Simulation summary

* NaBiZr2O6 (space group P4mm): MACE-MPA-0+D3(BJ) (machine-learned potential) atomic volume 14.8 Å3/atom
* ScAg$_2$Mg (space group Fm$\bar{3}$m, No. 225): r2SCAN electronic density of states near the Fermi level (within about 0.2 eV) 0.634 states/eV per atom, Fermi velocity averaged over the Fermi surface 5.564 10⁵ m/s, Voigt–Reuss–Hill shear modulus 31.11 GPa, Young's modulus (Voigt–Reuss–Hill average) 82.67 GPa, elastic modulus C$_{11}$ 103.2 GPa, elastic modulus C$_{12}$ 69.11 GPa